Computed values

r2SCAN+rVV10 gives Fm-3m Al(111) on Pm-3m Ti3InN(111), fit 2 a work of separation W_sep of 3.01 J/m2, a minimum distance across the interface d_min of 2.60 Å and a Φ(film) − Φ(substrate) of -0.451 eV.
r2SCAN+rVV10 gives I4/mmm SrGa4(103) on P4/nbm BaAl2Te4(100) (remark: this method failed a lab check: work of separation) a work of separation W_sep of 0.483 J/m2.
r2SCAN+rVV10 predicts that Fm-3m Pt(110) on R-3c LaAlO3(10-14), fit 2 (remark: this method failed a lab check: work of separation) has a work of separation W_sep of 1.74 J/m2.
r2SCAN+rVV10 gives I-42d AgInSe2(110) on I-42d ZnSnAs2(110) a work of separation W_sep of 1.22 J/m2, a minimum distance across the interface d_min of 2.51 Å and an interface dipole of 0.217 eV.
r2SCAN+rVV10 gives tetragonal CuGaTe₂ (110)/cubic FeSi (110) a work of separation W_sep of 1.85 J/m2, a minimum distance across the interface d_min of 2.38 Å and an interface dipole of -0.883 eV.
r2SCAN+rVV10 predicts that layered antiperovskite Na₄OI₂ (001)/orthorhombic GeS (100) has a work of separation W_sep of 0.260 J/m2, a minimum distance across the interface d_min of 3.55 Å and an interface dipole of -0.255 eV.
r2SCAN+rVV10 gives monoclinic Pt₅Se₄ (001)/fcc Cu (111) a work of separation W_sep of 1.95 J/m2, a minimum distance across the interface d_min of 2.37 Å and a Φ(film) − Φ(substrate) of 0.350 eV.
r2SCAN+rVV10 gives cubic Ag₂O (100)/cubic NaBr (100) a work of separation W_sep of 0.716 J/m2, a minimum distance across the interface d_min of 2.25 Å and an interface dipole of 0.552 eV.